First-principles data

## La₂Pt [C2/m]
r²SCAN results
mean Bader basin volume (La): 30.1 Å³
mean Bader basin volume (Pt): 32.2 Å³

## Ba₃ZnTe₂O₉ [P3̄m1]
r²SCAN results
mean Bader basin volume (Ba): 22.1 Å³
mean Bader basin volume (Zn): 9.0 Å³
mean Bader basin volume (Te): 10.8 Å³
mean Bader basin volume (O): 13.2 Å³

## B1 PbTe
r2SCAN+rVV10 results
mean Bader basin volume (Pb): 27.7 Å³
mean Bader basin volume (Te): 40.7 Å³

## γ-Cu₃Sn [Fm3̄m]
r²SCAN results
mean Bader basin volume (Cu): 12.8 Å³
mean Bader basin volume (Sn): 18.0 Å³

## ZrMnP [Pnma]
r²SCAN results
mean Bader basin volume (Zr): 13.5 Å³
mean Bader basin volume (Mn): 12.3 Å³
mean Bader basin volume (P): 18.6 Å³

## TbNiGa [Pnma]
r²SCAN results
mean Bader basin volume (Tb): 17.0 Å³
mean Bader basin volume (Ni): 17.8 Å³
mean Bader basin volume (Ga): 18.5 Å³

## CaLaON [P4/mmm]
r²SCAN results
mean Bader basin volume (Ca): 12.8 Å³
mean Bader basin volume (La): 19.2 Å³
mean Bader basin volume (O): 16.9 Å³
mean Bader basin volume (N): 17.6 Å³

## (C4H8N10)Cl2·2H2O [P-1]
r2SCAN+rVV10 results
mean Bader basin volume (C): 6.4 Å³
mean Bader basin volume (H): 2.7 Å³
mean Bader basin volume (O): 19.0 Å³
mean Bader basin volume (N): 13.0 Å³
mean Bader basin volume (Cl): 31.5 Å³

## Sr₂NiSn₆ [P3̄m1]
r²SCAN results
mean Bader basin volume (Sr): 20.1 Å³
mean Bader basin volume (Ni): 16.2 Å³
mean Bader basin volume (Sn): 30.3 Å³

## NiRh₄Pt₄ [I4/mmm]
r²SCAN results
mean Bader basin volume (Ni): 10.2 Å³
mean Bader basin volume (Rh): 13.6 Å³
mean Bader basin volume (Pt): 15.9 Å³

## K₂Na₃InO₄ [Pnnm]
r²SCAN results
mean Bader basin volume (K): 20.5 Å³
mean Bader basin volume (Na): 8.8 Å³
mean Bader basin volume (In): 16.2 Å³
mean Bader basin volume (O): 20.3 Å³

## Ca₂FeO₄ [I4/mmm]
r2SCAN+U results
mean Bader basin volume (Ca): 11.8 Å³
mean Bader basin volume (Fe): 6.4 Å³
mean Bader basin volume (O): 13.3 Å³

## ZrTiSn [I4/mmm]
r²SCAN results
mean Bader basin volume (Zr): 17.8 Å³
mean Bader basin volume (Ti): 14.7 Å³
mean Bader basin volume (Sn): 30.8 Å³

## ZrPdGa₂ [Cmcm]
r²SCAN results
mean Bader basin volume (Zr): 15.1 Å³
mean Bader basin volume (Pd): 19.8 Å³
mean Bader basin volume (Ga): 16.0 Å³

## Y₂NiRh₃Ga₄ [P4̄m2]
r²SCAN results
mean Bader basin volume (Y): 15.5 Å³
mean Bader basin volume (Ni): 15.3 Å³
mean Bader basin volume (Rh): 22.1 Å³
mean Bader basin volume (Ga): 15.1 Å³

## RuCuZn₂ [Fm3̄m]
r²SCAN results
mean Bader basin volume (Ru): 16.9 Å³
mean Bader basin volume (Cu): 12.0 Å³
mean Bader basin volume (Zn): 11.3 Å³